{"compound": "dissociation of InH₃(OH₂) into InH₂(OH₂) and H in the gas phase", "method": "CCSD(T)//ωB97X-D3(BJ)", "remark": "not checked against measurements", "bond strength (BDE, 0 K) [eV]": 3.12}
{"compound": "InGaZnO₄ (IGZO)", "space_group": "P2/m, #10", "system": "O–Ga defect pair (Oᵢ–Ga_Zn), Ga and Zn ordered in rows, charge 0, spin 1/2, about C1 symmetry, nucleus: Ga with 5 O at 1.81 to 2.18 Å, 1.81 Å from the atom with the most spin", "method": "HSE06", "remark": "this charge is never the stable one; the isotropic part lacks core polarization", "smallest-magnitude principal value of the ⁶⁹Ga hyperfine tensor [MHz]": -69.0, "⁶⁹Ga principal hyperfine coupling constant (second largest in magnitude) [MHz]": -71.1, "principal value of A(⁶⁹Ga) with the greatest magnitude [MHz]": -73.3}
{"compound": "beta-gallium(III) oxide", "system": "oxygen monovacancy (V_O), threefold (two octahedral Ga neighbors) O site, neutral, 1e20 defects/cm³, averaged over directions", "method": "PBEsol (partly with r²SCAN force constants) + T-matrix and Boltzmann transport", "remark": "the same calculation in r2SCAN missed its lab check; a lower structure may have been missed; this charge state may not be the stable one", "LTC at room temperature with a 20 nm boundary MFP [W/(m K)]": 5.22, "LTC at room temperature with a 100 nm boundary MFP [W/(m K)]": 7.96, "LTC at room temperature with a 1000 nm boundary MFP [W/(m K)]": 11.2}
{"compound": "rutile TiO2 with 2 Al for Ti and 1 O vacancy in 8 formula units", "system": "lowest arrangement found, (101) film clamped to the lattice of MoO2, space group P1", "method": "HSE06 on r²SCAN+rVV10 geometries", "remark": "not checked against measurements", "calculated bandgap [eV]": 3.85}